Q: What does PET-OMat-S (machine-learned potential) give for tetragonal SnGeSi6 (P-42m) (+0.75% axial strain in the [110] direction) (remark: without LO-TO splitting)?
A: The highest zone-center phonon frequency is 461 cm-1.

Task: estimate the DFT (PBE) result for tetragonal Si5C3Ge2 (I-4m2) (at 6 GPa).
Answer: change in volume -4.113 %

Q: What does DFT (PBE) give for monoclinic ZrTi2GeO8 (P2) (-1.5% axial strain in the [010] direction)?
A: The longest distance from Zr to its first shell of neighbours is 2.139 Å and the mean transverse strain is 0.597 %.

Task: estimate the DFT (PBE) result for hexagonal LiBeBi (P6_3/mmc).
Answer: lowest optical phonon at the zone centre (negative if imaginary) -140.1 cm⁻¹, mean electronic relative permittivity 17.61 and long-wavelength refractive index (mean over directions) 4.196

Task: estimate the DFT (PBE) result for a 2D sheet of WMoSe4 (+2.25% in-plane uniaxial strain perpendicular to the shortest lattice vector).
Answer: ionization energy 5.27 eV

Q: What does DFT (r2SCAN) give for orthorhombic NbWCO (Pmma)?
A: The volume is 11.1 Å³/atom.

Q: What does WC give for cubic Ni2AgSn (Fm-3m)?
A: The density of states within about 0.2 eV of the Fermi level is 0.548 states/eV per atom and the mean Fermi velocity is 6.341 10⁵ m/s.

Task: estimate the PBE+U result for rhombohedral CaNiCr3O8 (R-3m).
Answer: lattice constant a 5.876 Å and lattice constant c 16.91 Å

Q: What does DFT (PBE) give for TiVSi2 (Cmmm)?
A: The formation energy is -0.40 eV/atom.

Task: estimate the rigid-ion Morse (force field) result for monoclinic GeSi2O6 (C2).
Answer: volume 13.7 Å³/atom

Task: estimate the DFT (PBEsol) result for VTi3Si4 (Pmmm).
Answer: volume 13.8 Å³/atom

Task: estimate the LAK result for rocksalt FeO ((001) plane strained biaxially by -0.5%).
Answer: theoretical band gap 0.00 eV